When Cs2LiCoH6 [P-3m1, no. 164] is calculated with HSE06, the theoretical band gap is 4.47 eV.
When the (31-2) surface of Zr2Al5Si [C2/m] is calculated with r²SCAN, the work function is 4.09 eV.
We ran r2SCAN+rVV10 on Zn2GeP2Te [I-4m2] and found that its volume is 22.2 Å³/atom.
We ran r²SCAN on Zn4In2As3I5 [Pmm2, no. 25] and found that its bulk modulus is 29 GPa.
When ordered Sc3Ru4In0.8Ga0.2 [I4/m, no. 87] is calculated with r²SCAN, the bulk modulus is 161 GPa.
We ran r²SCAN on Li2O2 [C2/m] and found that its net moment is 0.00 μB/atom.
When Mg4RhPt6As6 [Im-3m, no. 229] is calculated with r²SCAN, the net moment is 0.00 μB/atom.
We ran r²SCAN on Sr2Rh3Ir2B4 [Fmmm, no. 69] and found that its energy of formation is -0.66 eV/atom.